First-principles data

Q: What does GGA-PBEsol give for the (11$\bar{2}$0) surface plane of CsAuF$_{6}$ (cesium hexafluoroaurate) (space group No. 148) (8.0 Å film)?
A: The electron affinity is 6.32 eV.

Q: What does PET-OMat-S (machine-learned potential) give for the neutral N interstitial in Hf$_{3}$ScTe$_{8}$ (space group No. 12) (24-atom cell, from the pure elements) (remark: doubtful: it includes the strain energy of another functional's geometry)?
A: The formation energy is 0.12 eV.

Q: What does TASK give for the (100) surface plane of CrCa$_{2}$N$_{3}$ (space group No. 2) (4.7 Å film)?
A: The ionization energy is 2.08 eV.

Q: What does GGA-PBEsol give for a neutral Cu-site vacancy (site 2 of 2) in Cu$_{3}$Pd$_{2}$ (space group No. 12) (30-atom cell, Cu-rich)?
A: The formation energy is 1.40 eV.

Q: What does HISS give for V$_{5}$Se$_{2}$S$_{2}$ (space group No. 12)?
A: The density of states within about 0.4 eV of the Fermi level is 0.389 states/eV per atom.

Q: What does GGA-PBEsol give for a Bi-for-Si substitution in FeMn$_{2}$Si (space group No. 139) (1 in 8) (remark: doubtful)?
A: The density of states within about 0.4 eV of the Fermi level is 0.897 states/eV per atom, the spin polarisation near the Fermi level is 70.93 %, the net spin moment of the cell is 17.08 μB and the largest spin moment on one atom is 2.719 μB.

Task: estimate the MS-PBEl result for the (110) surface plane of FeMnAs (space group No. 216) (3.8 Å film) (remark: doubtful).
Answer: magnetic moment 0.65 μB per atom

Task: estimate the r²SCAN+D3(BJ) result for a sheet of ZrPtSe2Te2 (space group Cm) (2 layers) (remark: doubtful).
Answer: ionization energy 5.08 eV

Q: What does GGA-PBEsol give for a neutral O-site vacancy in MnAgO$_{2}$ (space group No. 12) (36-atom cell) (remark: not the ground state; doubtful: the moment doesn't fit the electron count, so bands are partly filled on this k-mesh)?
A: The density of states within about 0.4 eV of the Fermi level is 0.434 states/eV per atom, the spin polarisation near the Fermi level is -32.26 %, the net spin moment of the cell is 31.62 μB and the largest spin moment on one atom is 3.348 μB.

Q: What does PET-OMat-S (machine-learned potential) give for Al$_{4}$Ag$_{3}$CuPt$_{2}$Rh$_{2}$Ti$_{4}$ (space group No. 121)?
A: The bulk modulus is 150 GPa.

Task: estimate the r²SCAN result for the (010) surface plane of ordered PbSe$_{0.5}$Te$_{0.5}$ (space group No. 12) (11.1 Å film).
Answer: electron affinity 4.18 eV

Q: What does r²SCAN give for ordered In$_{0.5}$Ga$_{0.5}$Sb (space group No. 123)?
A: The volume is 26.1 Å³ per atom.

Q: What does HSE give for a (100) thin film of Al$_{2}$CaSe$_{4}$ (about 7 Å thick (on the ordered crystal's own axes), with S for the outermost Se)?
A: The ionization energy is 7.02 eV.

Q: What does GGA-PBEsol give for Ca2Rh4NiB4 (space group Fmmm) (remark: doubtful: the average over energy may be far from the value at the Fermi level itself, and can even change the other way)?
A: The density of states within about 0.4 eV of the Fermi level is 0.190 states/eV per atom.

Task: estimate the HSE result for a Pb-for-As substitution (4-fold site) in CdAs$_{4}$ (space group No. 14) (1 in 24).
Answer: density of states within about 0.4 eV of the Fermi level 0.091 states/eV per atom

Q: What does GGA-PBEsol give for a Li-for-Cu substitution in Cu$_{2}$MgSbS$_{4}$ (space group No. 121) (1 in 8)?
A: The density of states within about 0.4 eV of the Fermi level is 0.315 states/eV per atom.